crystal, case, method, remark, result
reaction Rh(Me-amd)(CO)2* → Rh(CH3NC(CH3)NCH2)(CO)2* + H* on Rh(111) precovered with 1.9 Me-amd per nm², "1.57 nm² cell, Me-amd: N,N'-dimethylacetamidinate", harmonic transition-state theory on r2SCAN+rVV10//rev-vdW-DF2, "the same calculation in rev-vdW-DF2 missed its lab check on clean surfaces' barriers; the slab's lower magnetic state isn't used; may be too fast, as any rise to the separated fragments isn't counted", "log10(kf/s⁻¹) at 200 °C 3.9; log10(kf/s⁻¹) at 300 °C 5.2; log10(kf/s⁻¹) at 400 °C 6.1; log₁₀ of the reaction probability per gas-surface collision at 300 °C, without blocking by the layer 0.0"
"rearranged form of fluorinated α-Al2O3(1-102), with terminal F and bridging F, after replacing 4.9 O per nm² by 2 F each", "reaction O(surface) + 2 HF(g) → 2 F(surface) + H2O(g), lateral cell area of 1.22 nm²", (RPA+rSE)@PBEsol//r2SCAN+rVV10, "not checked against measurements; a rebuilt layer, which a real surface needn't reach", "cumulative average reaction energy up to this coverage, starting from zero -1.71 eV"
fully dehydroxylated α-quartz SiO2(0001) surface terminated by siloxane bridges, "reaction SiH2(NEt2)2 → SiH2(NEt2)* + NEt2* (dissociative adsorption), periodic cell with a 1.44 nm² cross section", rev-vdW-DF2//r2SCAN+rVV10, not checked against measurements; another bond may react more easily; may be largely strain, ΔE from reactants at infinite separation to product 2.97 eV
Si(100)-(2×1) with Br-saturated dimers (1 Br on each dimer Si), "one impact of a neutral 75 eV Ar atom, normal incidence, aimed 0.1 Å from the highest Si atom, on a line passing 0.77 Å from an Br 2.1 Å above the top and 0.10 Å from an Si at the top, slab at 0 K, at the moment of greatest force on the projectile", r2SCAN molecular dynamics, "the total energy wasn't well conserved; one trajectory, not a mean", projectile kinetic energy Ek 29.42 eV
amorphous In-Ga-Zn oxide (In:Ga:Zn = 2:1:3), "O atom (bonded to 2 In and 1 Ga at 1.91 to 2.41 Å), defect-free, quenched sample 5", LAK on r2SCAN geometries, such values missed their lab check; a learned potential made the glass, ¹⁷O quadrupole coupling C_Q (eQV_zz/h) 5.40 MHz
N at the Σ3 (112)[1-10] symmetric tilt grain boundary in fcc Ir, "interstitial, 1.38 solute atoms per nm²", r2SCAN + Landauer transport, this method missed its lab check on pure metals' clean boundaries; may not be converged, solute-induced increase in specific grain boundary resistance -0.064 fΩ m²; AR 0.511 fΩ m²; 1 − T̄ (T̄ = mean electron transmission probability) 50.5 %; areal Landauer conductance 0.9872 ×10¹⁵ S/m²
Pt(111) with adsorbed CH3C(C)NH2, -, r2SCAN+rVV10//rev-vdW-DF2, the same calculation in rev-vdW-DF2 missed its lab check, E_f [CH4(g)/NH3(g)/H2(g) reference] 2.07 eV
bare InP(110) surface, "etch step *PH2 + *PH → *P + PH3(g) (PH3 forming from PH2 and a neighbouring PH; once the site has reacted with 3 HF), lateral cell area of 1.47 nm²", RPBE//r2SCAN+rVV10, not checked against measurements; the initial surface may have a lower form; the reference surface relaxed to a lower form, reaction energy with the separated products as the final state 0.86 eV; E_rxn to the adsorbed product state 0.35 eV
Cl-covered monoclinic HfO2(-111) with 2.3 terminal (on-top) and 6.9 bridging Cl per nm², "recoil ejection of O from the surface, single recoil event of 13.65 eV, O knocked outward at 0° to the surface normal, starting 3.14 Å below the highest atom, 4 O-Hf bonds to the substrate, 1.31 nm² supercell at 0 K", r2SCAN molecular dynamics, -, O kinetic energy perpendicular to the surface at 40.7 fs 3.31 eV; O kinetic energy perpendicular to the surface at 49.42 fs 2.78 eV; O kinetic energy perpendicular to the surface at 57.36 fs 2.26 eV; O kinetic energy perpendicular to the surface at 67.59 fs 2.12 eV; O kinetic energy perpendicular to the surface at 77.73 fs 2.23 eV; O kinetic energy perpendicular to the surface at 87.86 fs 2.16 eV
XeF2 on hydroxylated β-Ga2O3(010) (5.8 terminal and 5.8 bridging OH per nm²), "molecular adsorbate, areal density 0.73 nm⁻²", r2SCAN+rVV10, "at best metastable, as a reacted form is lower in r2SCAN+rVV10", "q_ads (Bader, net) 0.01 e; VL shift upon adsorption 0.03 eV"
amorphous InZnO_x (In/Zn = 2/1), "O atom (bonded to 4 In; 3.56 Å from the defect) at an O vacancy holding two H (charge 0; as two H on metals; the missing O was bonded to 4 In; nearest metals In at 2.1 Å, In at 2.3 Å, In at 2.4 Å, In at 2.8 Å and Zn at 3.7 Å)", HSE06 on r2SCAN geometries, such values missed their lab check; a learned potential made the glass, ¹⁷O quadrupole coupling C_Q (eQV_zz/h) 2.96 MHz
second transition state in the aqueous cleavage of the Si-O bond of Si(CH3)F2-OSiH3 (a cluster model of a low-k organosilicate) by acid hydrolysis with H3O⁺, "3 further explicit waters, etchant at 1 mol/L, associative path; at this point: H transfer", ωB97M-V/SMD//B3LYP-D4, -, Wiberg bond index (WBI) for the Si-O bond to the departing group 0.46; IAO net charge q(Si) of the central atom 1.90 e; IAO partial charge of the leaving oxygen atom -0.94 e